Calculations on a shorted capacitor of polar (Pca21) Hf0.5Zr0.5O2 (001) between W(110) electrodes (8 cation planes thick, ordered alloy, bcc W strained to fit the film, abrupt single-domain model, polarization counted from cubic fluorite, with 1 O added for each outermost cation at its top interface, polarized toward the top interface) with PBEsol on r²SCAN+rVV10 geometries (remark: not checked against measurements; includes any change in the interface's reconstruction) yield an energy change from the stoichiometric interface (relative to O2 at 0 K, uncorrected) of -3.84 eV per O added. Calculations on AlF* on W(110) with optB88-vdW//rev-vdW-DF2 (remark: the same calculation in rev-vdW-DF2 missed its lab check on binding energies) yield a harmonic free energy of adsorption at 10 Pa (200 °C) of -1.42 eV, a harmonic free energy of adsorption at 10 Pa (300 °C) of -1.19 eV and a harmonic free energy of adsorption at 10 Pa (400 °C) of -0.97 eV. Calculations on the O vacancy paired with Hf-site Ti in hafnium(IV) oxide in #29 (in its lowest form at each charge) with HSE06 (remark: the supercell may bias an open shell's anisotropy; not checked against measurements) yield a slope of the formation energy with tensile biaxial strain in the (001) plane (charge +1, Fermi level at the valence band top) of -5 meV/% and a slope of the formation energy with tensile strain under uniaxial stress along [100] (charge +1, Fermi level at the valence band top) of -9 meV/%. With rev-vdW-DF2//r²SCAN+rVV10, we obtain for SiCl4 on a hydroxylated hexagonal La2O3(0001) slab with 10.0 surface OH per nm² (coverage 0.83 per nm², reacted: split into SiCl3 (on O) and Cl (on La), 1 Si-Cl bond opened) (remark: not checked against measurements; one of several forms of this termination; the surface is metastable, as it has a lower form; other products may be lower) a reactive adsorption energy from the gas (negative if exothermic) of -2.80 eV.